Within r²SCAN, Cr3Si (space group Pm-3n) is found to have a largest atomic moment of 1.01 μB, a magnetisation of 0.00 T, a size of the spin polarisation at Fermi level of 0.00 % and a lead of parallel spins over the best other order of -8 meV per magnetic atom.
Within r²SCAN+rVV10, a Pbcn V2C(110)/Cmcm SnSe(111) junction is found to have a shortest distance across of 2.50 Å and an interface dipole of -0.406 eV.